formula	space group	case	functional	remark	WF [eV]
AuPdCa<sub>2</sub>(010)	#11	d<sub>slab</sub> = 8.9 Å	WC	-	2.58
ZnNiCoZr(110)	#216	d<sub>slab</sub> = 4.2 Å	GGA-PBEsol	-	3.82
AgAu<sub>4</sub>Nb(110)	#123	d<sub>slab</sub> = 4.1 Å	HSE06 hybrid DFT	doubtful	4.60
Sc<sub>3</sub>SiSe(001)	#11	d<sub>slab</sub> = 15.1 Å	r2SCAN meta-GGA	-	3.11